low-k organosilicate glass (SiCOH) with a 1:3 CH3:Si ratio (Si30C10O55H30 supercell), reaction Si-CH3 + HF → Si-F + CH4 of one molecule with one Si-CH3 bond, attack at the Si of one SiO3C1 unit, 1.84 Å bond taken as typical, leaving C attached to 3 H and 1 Si at 111°, 111° and 111° to this bond | r2SCAN+rVV10 (remark: the glass is a bond-switching model) | zero-point correction to the energy of the molecule beside the bond before it reacts (relative to the free gas and the empty glass): 0.07 eV | zero-point correction to the transition-state energy (relative to the free gas and the empty glass): -0.02 eV | zero-point correction to the reaction energy (from the free gas and the empty glass, with the by-product removed to the gas): 0.05 eV
amorphous Ta2O5, reaction Ta-O + NH3 → Ta-NH2 + H-O of one molecule with one Ta-O bond, at one 2.07 Å bond picked as typical, with the attacked Ta bonded to 6 O, and the leaving O to 3 Ta at angles of 106° and 106° to the bond | r2SCAN+rVV10 (remark: a learned potential made the glass; other bonds change too) | zero-point correction to the energy of the molecule beside the bond before it reacts (relative to the free gas and the empty glass): 0.17 eV